{"formula": "Ag2SeS3Ta2O14", "sg": "Pm", "xc": "r2SCAN+D3(BJ)", "mixing enthalpy with respect to Cmcm AgSe2TaO7 and Cmcm AgS2TaO7 [meV atom⁻¹]": 0.988}
{"formula": "Ag2Se3STa2O14", "sg": "Pm", "xc": "HSE06+D3", "mixing enthalpy with respect to Cmcm AgSe2TaO7 and Cmcm AgS2TaO7 [meV atom⁻¹]": 1.085}